bare RuAl(110), Cl atom (bonded to Ru of the surface) of intact adsorbed SOCl2, coverage 1.00 per nm² / r2SCAN ΔSCF on r2SCAN+rVV10 geometries (remark: not checked against measurements; partly dissociated, with a bond stretched by over 18%; at best metastable, as a reacted form is lower) / Cl 2p3/2 binding energy shift relative to Cl bonded to S in gas-phase SOCl2 (work function of the adsorbate-free surface added): -3.91 eV / initial-state part of BE(Cl 2p3/2) + Φ(adsorbate-free surface) − BE(2p3/2 of S-bonded Cl in SOCl2 gas): -0.92 eV / final-state relaxation contribution to the Cl 2p3/2 chemical shift from chlorine bonded to sulfur in the free SOCl2 molecule, vacuum-referenced by adding the adsorbate-free surface's work function: -2.99 eV
isolated neutral B–Nb diatomic system, lowest-energy electronic state found / scalar-relativistic r2SCAN / energy of the next electron configuration found above the lowest at 1.3 Å separation: 0.33 eV / energy of the next electron configuration found above the lowest at 1.4 Å separation: 0.21 eV / energy of the next electron configuration found above the lowest at 1.5 Å separation: 0.28 eV / energy of the next electron configuration found above the lowest at 1.6 Å separation: 0.37 eV
a-HfO2 with an OH site density of 6.7 sites/nm², reaction [C6H6N]* + HfI4 → I* + [C6H6N]HfI3 at a full inhibitor layer of aniline (bound by aniline + OH* → C6H6N* + H2O; 4.2 per nm²), cell footprint 1.19 nm² / optB88-vdW//r2SCAN+rVV10 (remark: not checked against measurements; from a constrained structure, not a true saddle; one patch of a glass that a learned potential made) / ΔE‡ relative to the separated reactants: 0.79 eV / Ea from the adsorbed state: 1.52 eV
silicon-I, defect pair of Sn at a substitutional site and interstitial Si (Sn_Si–Si_i), overall spin moment 0 μB when the defect charge is +2, 1 μB when it is +1 / HISS (remark: one charge is never the lowest (negative U); the carrier changes its orbital on the way; such barriers missed their lab check, and real ones can be far lower) / Marcus barrier height for hole trapping at the defect with charge +1: 0.35 eV
Pt adatom on freestanding monolayer 1T-SnS2 / hybrid DFT (HSE06) (remark: the defect holds the carrier little better than the perfect sheet does; such values missed their lab check) / double donor level (+2/+1) above Ev: 0.00 eV / double donor level (+2/+1) below Ec: 2.52 eV / vacuum-referenced (+2/+1) charge transition level: -7.44 eV
the gas-phase dissociation InH2(NEtMe) → InH2 + NEtMe / B2GP-PLYP-D3(BJ)//ωB97X-D3(BJ) (remark: not checked against measurements) / bond dissociation energy at 0 K: 2.75 eV
AlN(0001), with NH2 on three in four of the top Al atoms and NH3 on the rest, reaction BuPO3H2 → PC4H10O3* + H* (BuPO3H2 = butylphosphonic acid), 1.00 nm² cell, gas at 10 Pa / transition-state theory on r2SCAN+rVV10 (remark: this method missed its lab check on sticking probabilities; no saddle was found; the polar slab has an unscreened field) / log10 of the site-normalized forward reaction rate in s⁻¹ at 250 °C, treating the reaction as irreversible: 4.3
MgSiO3 in the amorphous state, reaction Mg-O + H2O → Mg-OH + H-O of one molecule with one Mg-O bond, one Mg–O bond (1.91 Å, chosen for a low saddle-point energy), Mg under attack 5-fold coordinated by O, leaving O shared by 1 Si and 2 Mg at 88° and 170° to the bond / PBE0-D3(BJ) on r2SCAN+rVV10 geometries (remark: a learned potential made the glass; the attacked bond doesn't fully break) / calculated Eg (Γ point, TS): 6.38 eV / calculated Eg(Γ) of the product cell: 6.42 eV
amorphous InGaZnO4 quenched at 270 K/ps, In atom (bonded to 6 O at 2.02 to 2.30 Å), defect-free, melt-quenched sample 3 / DFT (r2SCAN) (remark: such values missed their lab check, which had only other elements; a learned potential made the glass; the sign means little, as η is near 1) / quadrupole coupling constant C_Q of ¹¹⁵In: 288 MHz / asymmetry parameter η of the electric field gradient tensor: 0.94
Br atom transfer from adsorbed SiBr2CH3 to the Si-terminated Mo3Si(110) surface, leaving SiBrCH3* / rev-vdW-DF2 (remark: this method missed its lab check) / activation energy from the adsorbed reactant: 0.21 eV
reaction Ir(acac)3(g) + 69/4 O2(g) → Ir(s) + 15 CO2(g) + 21/2 H2O(g), acac: acetylacetonate / r2SCAN+rVV10//rev-vdW-DF2 (remark: this method missed its lab check, putting depositions too far uphill) / reaction energy without zero-point or thermal corrections: -70.15 eV / free energy of reaction, ΔGr, at 200 °C and a partial pressure of 1 bar for each gas: -74.63 eV / free energy of reaction, ΔGr, at 300 °C and a partial pressure of 1 bar for each gas: -75.60 eV / free energy of reaction, ΔGr, at 400 °C and a partial pressure of 1 bar for each gas: -76.57 eV
SiH3 adsorbed on Ru(0001), with a full layer of H in fcc hollows, coverage 0.99 per nm², intact / r2SCAN+rVV10 (remark: a bond of the surface opens) / min. d(Si–Ru), adsorbate Si to surface Ru: 2.42 angstrom / min. d(Si–H), adsorbate Si to surface H: 1.71 angstrom / min. d(H–Ru), adsorbate H to surface Ru: 1.67 angstrom / maximum adsorption-induced Si–H bond length change: 0.222 angstrom
gas-phase reaction Zr(NMe2)3(NSi2H6) → Zr(NMe2)3 + NSi2H6, NSi2H6: disilylamido / a collision-limit estimate on ωB97M-V//PBE0-D3(BJ) (remark: not checked against measurements) / upper-bound log10 k(p→∞) at 200 °C, with k in s⁻¹: -32.3 / upper-bound log10 k(p→∞) at 300 °C, with k in s⁻¹: -23.3 / upper-bound log10 k(p→∞) at 400 °C, with k in s⁻¹: -16.9
TS3 for Si–N cleavage in Si(NHSiH3)F2-NHSiH3 (Si3N4 cluster model) by HF2⁻ in water, 3 further explicit waters, etchant at 1 mol/L, associative path; at this point: Si-F forms / ωB97M-V/SMD//B3LYP-D4 / Wiberg bond order (WBO) of the silicon–nitrogen bond to the leaving group: 0.73 / IAO partial charge of the central Si: 1.93 e / leaving-nitrogen IAO charge: -1.20 e / WBI of the forming Si–F bond: 0.09
4H-silicon carbide, defect pair of H at an interstitial site and N at an interstitial site (H_i–N_i), 4H polytype, charge +1, spin 1/2, about Cs symmetry, nucleus: Si with 1 N at 1.77 Å and 3 C at 1.82 to 1.88 Å, 1.77 Å from the atom with the most spin / DD-PBE0 on HSE06 geometries / net unpaired spin inside the atomic Voronoi polyhedron: 0.006 electrons
In-substituted SiGe (F-43m, 3.7% In occupancy on the Ge site, 8.7×10²⁰ cm⁻³), ordered alloy, periodically repeated neutral dopants, lattice constants fixed at the undoped r2SCAN values, no SOC / DFT (r2SCAN) (remark: not checked against measurements) / doped-to-undoped band velocity ratio at the Fermi surface, corrected for supercell band folding: 0.98 / unfolded spectral weight at the Fermi level: 79 % / indium admixture in the band at the Fermi energy: 9.5 % / percentage contribution of the replaced atom to the undoped band at the Fermi level: 2.2 %
a-Al2O3 with an OH site density of 7.2 sites/nm², reaction [C2F3O2]* + MoO2Cl2 → Cl* + [C2F3O2]MoO2Cl* at a full inhibitor layer of CF3COOH (bound by CF3COOH + OH* → C2O2F3* + H2O; 3.6 per nm²), cell footprint 1.11 nm² / optB88-vdW//r2SCAN+rVV10 (remark: not checked against measurements; a chelated product may be lower; one patch of a glass that a learned potential made; other bonds change too; the slab has a lower form) / energy change of reaction from isolated reactants to adsorbed products: 0.22 eV
YAl2 (space group Fd-3m), interstitial Al (Al_i) / r2SCAN + defect scattering theory (remark: not checked against measurements; a host atom left its site as it relaxed) / specific residual resistivity (dilute limit): 35.9 μΩ cm per at.%
free-standing HfO2 slab (parent phase: tetragonal P42/nmc, orientation: (101), cation layers: 6), indexed on a 3.6 × 3.6 × 5.2 Å cell, bare, doped with 1 Al for Hf and 1 F for O per 45 Å² cell, dopants in the second cation layer / one-shot HSE06 on r2SCAN+rVV10 orbitals and geometries (remark: the same calculation in r2SCAN+rVV10 missed its lab check; the doped film is only metastable; the doped film is only metastable with the dopants in the middle) / energy of segregation from the centre of the film (negative if exothermic): -0.503 eV per Al
B1-phase Al0.75Sc0.25N with Hf occupying 12.5% of the cation sites and 4.17% of the cation sites vacant for charge compensation, zero stress, one Al28Sc12Hf6N48 special quasirandom structure (SQS) / r2SCAN+rVV10 (remark: this method missed its lab check) / energy relative to the wurtzite phase: 52.6 meV per formula unit
CO adsorbed at the bare (010) face of β-Ga2O3, molecularly adsorbed at 0.73 per nm² / HSE06-D3//r2SCAN+rVV10 (remark: the surface is metastable, as it has a lower form; a bond of the surface opens) / energy of adsorption, negative when adsorption is favorable: -1.52 eV
amorphous indium gallium oxide with an atomic In:Ga ratio of 1:1, O atom (bonded to 1 In and 2 Ga; 3.32 Å from the defect) at interstitial H (charge +1; as a hydroxyl; nearest metals In at 2.7 Å, In at 2.7 Å, Ga at 2.8 Å, In at 2.8 Å and In at 2.9 Å) / LAK on r2SCAN geometries (remark: such values missed their lab check; a learned potential made the glass; includes a lasting rearrangement of the glass) / ¹⁷O quadrupole coupling C_Q (eQV_zz/h): 4.13 MHz
TaN (tantalum mononitride) (space group P-62m), fluorine trapped by the nitrogen vacancy, fluorine absorbed from gaseous F2 at a site bordered by 5 Ta, counting the cost of creating the vacancy by moving one N to its elemental phase / r2SCAN+rVV10 on rescaled r2SCAN geometries (remark: not checked against measurements) / energy of solution ΔE_sol (ZPE not included): 2.46 eV / solution energy with zero-point vibrational energy (ZPVE) evaluated at the r2SCAN level: 2.48 eV
polar o-phase of ZrO2 (space group Pca2_1) doped with Mo at 6.25% of cation sites and charge-balanced by vacancies on 3.12% of cation sites, zero external stress, single Zr29Mo2O64 SQS cell, concerted ferroelectric switching via tetragonal geometry / DFT (r2SCAN) (remark: the same calculation in r2SCAN+rVV10 missed its lab check; real films switch at far lower fields) / Ec (intrinsic, max. path slope, forward): 7.9 MV/cm / intrinsic coercive field from the maximum slope of the switching path, backward: 6.2 MV/cm
V_N near the Si3N4/Al0.25Ga0.75N interface on the polar faces of Al0.25Ga0.75N, Al0.25Ga0.75N side of interface 2, the N-face (000-1) of Al0.25Ga0.75N facing Si3N4, 3.3 Å in, 1 Al and 3 Ga neighbours / hybrid DFT (HSE06) (remark: one site in one model; this method missed its lab check) / Et − Ev (+1/-1), Al0.25Ga0.75N: 2.90 eV / conduction band minimum of Al0.25Ga0.75N minus the (+1/-1) charge transition level: 0.82 eV / (+1/-1) charge transition level above the VBM of amorphous Si3N4: 2.46 eV / trap depth below the conduction band of amorphous Si3N4, +1/-1 transition: 1.98 eV
Ni2Si (dinickel silicide) (space group Pnma), interstitial Si (Si_i), Si-Si split interstitial at an Si site, axis close to ⟨201⟩ / PBEsol + dilute-defect thermodynamics (remark: not checked against measurements) / effective formation energy at 300 °C in the stoichiometric crystal: 4.78 eV / effective defect formation energy E_f,eff from the local Arrhenius slope of concentration at 300 °C, off-stoichiometric with 0.2 at.% excess Ni: 5.39 eV / effective defect formation energy E_f,eff from the local Arrhenius slope of concentration at 300 °C, off-stoichiometric with 0.2 at.% excess Si: 3.19 eV
single Ag adatom on Ag(111) with the in-plane lattice expanded by 3% in both directions / DFT-PBEsol (remark: not checked against measurements) / adatom migration barrier for hopping in the most favorable direction: 0.074 eV
(101)-oriented α-cristobalite SiO2 with single ≡Si–OH groups at a surface concentration of 4.9 nm⁻², (dimethylamino)trimethylsilane adsorbed, cell footprint 1.63 nm² / optB88-vdW//r2SCAN+rVV10 (remark: not checked against measurements) / energy of molecular adsorption, with negative values meaning bound: -1.18 eV
hydroxylated m-ZrO2(-111) surface (4.5 bridging OH/nm²), reaction Ru(tmm)(CO)3 → Ru(tmm)(CO)2* + CO (Ru(tmm)(CO)3 = tricarbonyl(trimethylenemethane)ruthenium) at a full inhibitor layer of trimethoxy(propyl)silane (bound by Si(nPr)(OMe)3 + H* → SiC5H13O2* + CH4O; 2.3 per nm²), less one molecule per cell,, cell footprint 1.33 nm² / optB88-vdW//r2SCAN+rVV10 (remark: not checked against measurements) / ΔE‡ relative to the separated reactants: 0.57 eV / Ea from the adsorbed state: 1.80 eV / change in transition-state energy due to the inhibitor (inhibited − uninhibited, most favorable site on each): -0.06 eV / energy change of reaction from isolated reactants to adsorbed products: 0.59 eV / reaction energy between isolated reactants and isolated products: 0.59 eV
gaseous Zn(OEt)2, name: diethoxozinc / ωB97M-V without VV10//ωB97X-D3(BJ) (remark: not checked against measurements) / mean static electronic polarisability: 12.2 Å3
vapor-phase ligand metathesis of Si(CH3)4 with AlCl3 giving SiCl(CH3)3 and Al(CH3)Cl2 / ωB97M-V//ωB97X-D3(BJ) (remark: not checked against measurements) / 298 K activation enthalpy for the singlet channel measured from the separated-reactant asymptote: 99.7 kJ mol⁻¹
Al bearing 2 N(CH3)2 ligands, adsorbed on the mixed Al–Ir-terminated (110) facet of IrAl / optB88-vdW//rev-vdW-DF2 (remark: the same calculation in rev-vdW-DF2 missed its lab check) / E_form using solid Al and CH4, NH3 and H2 gases as references: 0.15 eV